orthorhombic zinc tin nitride in Pna2_1 / the Bethe-Salpeter equation for an X-ray absorption spectrum (on r²SCAN's bands) (remark: at one of N's 2 sites) / X-ray absorption cross section at the first maximum of the nitrogen K edge from the Bethe–Salpeter equation: 2.05 Mb